Task: estimate the r2SCAN with HSE06 band edges result for Ag_i in Ag2Ta4O11 (R-3c).
Answer: free-to-bound emission linewidth at room temperature (electron capture in charge state +2) 0.43 eV

Task: estimate the r2SCAN with HSE06 band edges result for V_Ga in Sr3Ga2P4 (C2/c).
Answer: zero-phonon energy for hole capture at a centre of charge 0 0.92 eV, d_FC (hole capture, initial charge state 0) 0.60 eV, average vibrational quantum for hole capture by a center of charge 0 19 meV, lower limit on the Huang–Rhys factor for hole capture by a center of charge 0 32.0 and classical NMP hole-capture barrier (initial charge state 0) 0.04 eV

Q: What does HSE06 give for the BaYCuSe3(010) surface (Cmcm) (terminated by half a plane of Ba over half a plane of Ba and 2 Se, from the bulk band edges)?
A: The ionization potential is 2.63 eV.

Task: estimate the HSE06 result for Zn interstitial migration in rhombohedral lithium tantalate (R3c) (q=+2).
Answer: migration barrier in the (0 0 1) plane 1.90 eV